Computed values

| crystal | space group | system | method | remark | result |
|---|---|---|---|---|---|
| a-InGaZnO4 at a low density of 4.75 g/cm³ | - | H atom (of a hydroxyl; nearest O at 0.975 and 2.14 Å; its O has Zn at 2.09 Å (which has 4 O), Zn at 2.11 Å (4 O), In at 2.26 Å (6 O)) at interstitial H (charge +1; as a hydroxyl; nearest metals Zn at 2.4 Å, In at 2.5 Å, Zn at 2.6 Å, Ga at 3.3 Å and Ga at 3.7 Å) | DFT (r2SCAN) | such values missed their lab check, which had only other elements; a learned potential made the glass | C_Q(²H) 0.271 MHz; quadrupole asymmetry parameter η 0.02 |
| β-Si3N4(0001) with 6.0 NH2 and 6.0 NH per nm² | - | reaction N-H* + Si2Cl6 → N-SiCl3* + SiHCl3 (first ligand exchange; SiCl3 = trichlorosilyl), 1.50 nm² cell | ωB97M-V//r²SCAN+rVV10 | r2SCAN+rVV10 missed its lab check on barriers; a higher saddle may lie on the way | apparent barrier referenced to separated reactants 0.31 eV; E_a,rev (from adsorbed products) 2.23 eV |
| formation of C5H5* and SiH3* from cyclo[CH(SiH3)CHCHCHCH]* on silicon-terminated TiSi(210) (axis convention b < c < a) | - | - | optB88-vdW//rev-vdW-DF2 | the same calculation in rev-vdW-DF2 missed its lab check | E_TS − E_IS, with the adsorbed reactant as initial state 0.40 eV; apparent activation barrier, referenced to the gas-phase reactant -1.22 eV |
| interstitial O in amorphous In-Ga oxide (In:Ga = 1:5) | - | mean over 6 sites with 3 Ga around the defect's anion, Fermi level at the conduction band minimum, against ½O2 | hybrid DFT (HSE06) | a learned potential made the glass; not checked against measurements, and a related check on crystals missed | defect formation energy, q = -2 -1.71 eV |
| otherwise H-covered Si(110) | - | band of the bend of SiH bonded to Ge (mixed with the bend of SiH bonded to three Si; one mode per cell) at the reacting site after the step SiH3* → SiH* + H2(g) (at two bonded surface atoms (Ge-SiH3 and Ge-H)), 1.3 nm² cell | r²SCAN+rVV10 | not checked against measurements; this method's intensities are noisy on Si and Ge, and weak ones by twofold or more; the product may have lower forms | out-of-plane IR intensity per cell 3.6 km/mol |
| polar orthorhombic (space group No. 29) ZrO2 with Al on 6.25% of cation sites, compensating V_O on 1.56% and uncompensated V_O on 3.12% of O sites | - | stress-free, one Zr30Al2O61 SQS, homogeneous ferroelectric reversal, oxygen shifting across the cation planes via the Pbcm phase | DFT (LDA) | not checked against measurements | activation barrier for ferroelectric switching 130.1 meV per formula unit; ΔE(reversed − initial), same dopant site occupancy 52.7 meV per formula unit; P_s along c (ΔP/2) 70.4 μC/cm² |
| reaction in which OH⁻ cleaves the Ta–N bond of TaO(OH)2-NHTaO(OH)2, a model fragment of an oxidised tantalum nitride surface, in an aqueous medium | - | 3 more waters included explicitly, 1 mol dm⁻³ etchant, proceeds by hydrolysis | LC-ωPBE-D3(BJ)/SMD//B3LYP-D4 | this method missed its lab check; the change with temperature is unreliable; the metal has fewer neighbors than in many solids, so may react far more easily than its film; the metal may hold too few waters; ωB97M-V's barriers on metals are below measured ones; forms with a further bridge, which can be much lower, were left out | log10(k_Eyring/s⁻¹) per bond at 80 °C with 1 mol/L etchant 7.6 |
| HfF4(100) with one added HfF4 unit | - | reaction Hf* + 4 F* + HBr(g) → HfF3Br(g) + HF(g) at the added Hf atom (originally bonded to 6 F), 1.52 nm² cell | rev-vdW-DF2//r²SCAN+rVV10 | r2SCAN+rVV10 missed its lab check on which materials etch | overall energy of reaction per atom etched 1.60 eV |
| AlN(0001) with 0.75 ML NH2 and 0.25 ML NH3 together capping every top Al atom | - | surface N atom (bonded to 3 H and Al; donating 2 H bonds to N, donating an H bond to O; 0.1 Å below the adsorbate-free surface's top heavy atom) beside reacted acetic acid (split into C2H3O2 (with no bond to the surface) and H (on N)), 1.00 nm⁻² coverage | HSE06 ΔSCF on r²SCAN+rVV10 geometries | its lab check passed, but had no case like this; the slab has an unscreened polarization field; the slab's own field lowers the top's lines by roughly 0.55 eV against the substrate's; other products may be lower | N 1s binding energy (referenced to the vacuum level of the adsorbate-free surface, calibrated to one measured line) 403.02 eV; N 1s chemical shift referenced to the substrate's own N 1s line 2.26 eV |
| amorphous SiO2 network averaging 1/6 OH group per Si atom (model stoichiometry Si36O75H6) | - | one Ne atom, lowest-energy interstitial site of one cell, centre 3.27 Å from the nearest pristine host atom, shortest contact with the host Ne···O 3.27 Å | rev-vdW-DF2 on r²SCAN+rVV10 geometries | not checked against measurements; the glass is a bond-switching model | solution energy (relative to the free gas, negative if bound) -0.12 eV |
| isolated slab with 5 metal-atom layers built from bulk ferroelectric Pca21 ZrO2 in the (111) orientation | - | slab at +3% equibiaxial strain, polar axis along [001], coverage of 1 OH⁻ (positive face) and 1 H⁺ (negative face) per 49 Å² | r²SCAN+rVV10 | not checked against measurements | mean cation–O bond length for 2-coordinate O on the positively polarized surface 2.03 Å; mean Bader partial charge on oxygen atoms bridging 2 cations at the face toward which the polarization points -1.29 e; mean cation–O bond length for 3-coordinate O on the positively polarized surface 2.17 Å; mean Bader partial charge on oxygen atoms bridging 3 cations at the face toward which the polarization points -1.33 e; mean cation–O bond length for 4-coordinate O on the positively polarized surface 2.20 Å; mean Bader partial charge on oxygen atoms bridging 4 cations at the face toward which the polarization points -1.35 e |
| 4H-SiC | - | Cu-for-Si substitution, 4H polytype, charge +1, spin 1, on the hexagonal site of Si, about C1 symmetry, nucleus: Cu with 4 C at 2.00 to 2.02 Å, part of the defect, 2.01 Å from the atom with the most spin | r²SCAN on HSE06 geometries | not checked against measurements | e²Qq/h for ⁶³Cu -34.2 MHz |
| isolated slab with 5 metal-atom layers built from bulk Fm-3m HfO2 in the (100) orientation | - | adsorbates: none, symmetry: constrained | r²SCAN on r²SCAN+rVV10 geometries | not checked against measurements; keeps its phase only while its symmetry is held | surface formation energy (mean of both faces) 1.90 J/m2; E − E(bulk monoclinic P21/c) 834.7 meV per cation; magnitude of the vacuum potential step across the slab 0.00 eV |
| +2 charge state of the peroxide created when holes self-trap in amorphous 1:1:2 In-Ga-Zn oxide | - | on atoms within a few Å of an O site at the top of the valence band, originally bonded to Zn at 1.93 Å, In at 2.13 Å, Zn at 2.15 Å, In at 2.45 Å | HISS | a learned potential made the glass; not checked against measurements, and a related check on crystals missed; one site in one model; includes a lasting rearrangement of the glass | E_c − ε(0/2+) 2.48 eV; ε(0/2+) − E_v 0.95 eV |
| SiO2 in non-crystalline form | - | reaction Si-O + HCl → Si-Cl + H-O of one molecule with one Si-O bond, one typical scissile bond of 1.61 Å in the bare host, first coordination shell of the Si to be attacked: 4 O, of the leaving O: 2 Si subtending 158° | r²SCAN+rVV10 | a learned potential made the glass | q_Bader(attacked Si) 3.27 e; Bader charge on the leaving O atom -1.64 e |
| an O vacancy near the interface of amorphous SiO2 on amorphous InGaZnO4 (model 2) | - | 1.3 Å into the amorphous InGaZnO4 from interface 2, at a site bonded to 2 In + 1 Zn | hybrid DFT (HSE06) | one site in one model | net magnetic moment (spin only) in charge state 0 0.00 μ_B; shortest distance between neighboring atoms across the vacancy, Zn-In, charge state 0 2.68 Å |
| gaseous SiBr(CH3)3 | - | - | PBE0-D3(BJ) | - | C-H interatomic distance 1.09 Å; Si-C interatomic distance 1.86 Å; Si-Br interatomic distance 2.25 Å |
| Hf-doped wurtzite Al0.75Sc0.25N with Hf on 6.25% of cation sites and charge-compensating vacancies on 2.08% of cation sites | - | (0001) film, in-plane biaxial strain -2%, a single quasi-random Al32Sc12Hf3N48 configuration | DFT (LDA) | the same calculation in r2SCAN+rVV10 missed its lab check | thickness-mode electromechanical coupling coefficient kt² 18.1 % |
| the aqueous cleavage of the Ta-O bond of TaO(OH)2-OTaO(OH)2 (a cluster model of Ta2O5) by HF2⁻ with NH4⁺ | - | 3 further explicit waters, etchant at 1 mol/L, its parts already together, a path on which the metal first binds the new group | LC-ωPBE-D3(BJ)/SMD//B3LYP-D4 | this method missed its lab check; the change with temperature is unreliable; rough, as its top isn't a saddle; the metal has fewer neighbors than in many solids, so may react far more easily than its film; the metal may hold too few waters; ωB97M-V's barriers on metals are below measured ones; forms with a further bridge, which can be much lower, were left out | log10 of the Eyring rate constant per bond (s⁻¹) at 80 °C and 1 M preassociated etchant 2.5 |
| carbon incorporated at one Si lattice site 5.6 Å beneath the ZrSi2(021) surface (Si-terminated) | - | axes c < a < b | rev-vdW-DF2 | - | C height above the topmost atoms of the clean surface -5.54 Å; off-site displacement of C 0.35 Å; closest carbon–silicon contact distance 2.04 Å; partial charge on C from Bader analysis -1.88 e; maximum host-atom displacement Δr_max 0.26 Å |
| rocksalt (RS) Al0.75Sc0.25N supercell with 18.8 substitutional Zn atoms per 100 cation sites and 6.25 compensating vacancies per 100 N sites | - | stress-free, Al27Sc12Zn9N45 SQS supercell, one configuration | DFT (r2SCAN) | the same calculation in r2SCAN+rVV10 missed its lab check | ΔE vs. wurtzite (B4) 129.4 meV per formula unit |
| crystalline AsCl3 | - | P212121 molecular crystal, primitive cell of 4 formula units | rev-vdW-DF2 | this method missed its lab check on differences between like compounds | ZPE correction to the sublimation energy -1.8 kJ/mol |
| Gd-doped monoclinic ZrO2 (P21/c) with Gd on 12.5% of cation sites and charge-compensating vacancies on 3.12% of O sites | - | stress-free, Zr28Gd4O62 SQS supercell, one configuration | r²SCAN+rVV10 | - | beta angle of the monoclinic unit cell 98.7 °; volume per cation 35.87 Å3 |
| SrCuP | P6_3/mmc | at the r2SCAN equilibrium geometry | DFT (r2SCAN) | its Fermi surface is small, so slight doping could change this greatly; it has a gap, or nearly one, in some functional, so may be no metal | a-axis ρ₀λ figure of merit in the constant-mean-free-path approximation 265 ×10⁻¹⁶ Ω m²; ρλ along the c axis at constant λ 871 ×10⁻¹⁶ Ω m²; ρλ (constant λ, from direction-averaged σ) 345 ×10⁻¹⁶ Ω m² |